Calculations on As2 Co1 Cu5 Se4 (P-6m2, hexagonal) with DFT (r2SCAN) (remark: the magnetic order is undecided) yield a magnetization M of 0.22 μ_B/atom. With DFT (r2SCAN), we obtain for Ge10 Ho3 Ir4 Na2 (P4/mbm, tetragonal) (remark: 4f moments left out) a magnetization M of 0.00 μ_B/atom.